{"compound": "CdI2 (cadmium(II) iodide)", "space_group": "P-3m1", "system": "2D sheet, 1L nanosheet", "method": "HSE06+D3", "cleavage energy Ecl [J m⁻²]": 0.1}
{"compound": "CaTlBr3", "space_group": "P21/m", "system": "2D sheet, 2 layers thick", "method": "r2SCAN+rVV10", "cleavage energy Ecl [J m⁻²]": 0.3}